Simulation summary

According to r²SCAN, CsMg2O10P3 (Pbcn) has a bulk modulus of 55 GPa.

At the r2SCAN+U level, Mn4RbSe8 (R-3m) shows a bulk modulus of 17 GPa.

At the r²SCAN level, Al3Co4Sn (R-3m) shows a bulk modulus of 173 GPa.

At the r2SCAN+rVV10 level, chalcopyrite copper indium diselenide (I-42d) shows a bulk modulus of 65 GPa. Experimentally, CuInSe2 (I-42d) has a bulk modulus of 53.6 GPa (chalcopyrite).